First-principles data

Crystal & System & Theory & Remark & Result \\
\hline
gaseous InH2(OH) & name: dihydrido(hydroxo)indium & PBE0-D3(BJ)//ωB97X-D3(BJ) & not checked against measurements & IP_vert 10.48 eV; adiabatic IP 9.66 eV; adiabatic electron affinity 0.61 eV; anion vertical electron detachment energy (VEDE) 1.39 eV \\
a-InZnO (In:Zn = 2:1) & O atom (bonded to 2 In and 1 Zn; 3.46 Å from the defect) at interstitial H (charge -1; as a hydroxyl; nearest metals In at 2.3 Å, Zn at 2.3 Å, In at 2.4 Å, In at 2.5 Å and In at 2.9 Å) & r2SCAN & such values missed their lab check; a learned potential made the glass; it may ionize in a larger cell; metals trap two of the electrons, and in HSE06 such forms are almost never as stable as charge +1; includes a lasting rearrangement of the glass & ¹⁷O C_Q 2.63 MHz; ηQ 0.54 \\
isolated Mo atom adsorbed on Rh(111) covered by two pseudomorphic Ru overlayers & - & r²SCAN+rVV10 & this method missed its lab check on metal adatoms; the slab's magnetism may be an artefact; the added element's arrangement is assumed & ΔE_ads from the free atom (negative = exothermic) -4.822 eV \\
a shorted capacitor of polar (Pca21) Hf0.5Zr0.5O2 (001) between Mo(110) electrodes & 8 cation planes thick, ordered alloy, at +1% biaxial strain, bcc Mo strained to fit the film, abrupt single-domain model, polarization counted from cubic fluorite, at the interface that the polarization points away from & r²SCAN+rVV10 & not checked against measurements & interlayer spacing between the last cation layer of the film and the first electrode layer 2.76 Å; buckling of the interfacial electrode plane 0.27 Å; QTAIM charge per unit area on the closer half of the electrode 2.98 e/nm²; mean Bader charge q_Bader of the film's outermost O -1.24 e; maximum O–cation rumpling at the film's termination (positive for O outward) 1.47 Å \\
gas-phase reaction [Li(OH)]2 → 2 Li(OH) & - & CCSD(T)//PBE0-D3(BJ) & not checked against measurements & dissociation enthalpy ΔH at 298 K 258.0 kJ mol⁻¹ \\
amorphous 1:2:1 indium-gallium-zinc oxide & Ga atom (neighbours O at 1.79, 1.80, 1.85 and 1.89 Å; nearest metal Ga at 2.90 Å; 2.4 Å from the defect) at interstitial H (charge +1; as a hydroxyl; nearest metals Ga at 2.4 Å, In at 2.6 Å, In at 2.7 Å, In at 2.9 Å and In at 3.0 Å) & LAK ΔSCF on r²SCAN geometries & not checked against measurements; a learned potential made the glass; without the cell's charged background, about 0.2 eV higher per unit of positive charge & XPS chemical shift ΔEb of the Ga 2p level relative to its mean in the defect-free film 0.05 eV \\
CH2CHC(O)CHCCHC* → CHCHC(O)CHCCHC* + H* on Ni(111) & - & optB88-vdW//rev-vdW-DF2 & not checked against measurements & ΔrE for separately adsorbed species 0.17 eV \\
single interstitial Cu atom in a-Y2O3 & charge -1, Fermi level at the gap centre, ⟨lowest-energy site⟩ averaged over the simulation cells & r2SCAN & not checked against measurements; a learned potential made the glass; charge or spin leaves the guest in some cells; the glass settled further in some cells & solution energy relative to bulk Cu 2.67 eV; solution energy relative to a free copper atom -1.23 eV \\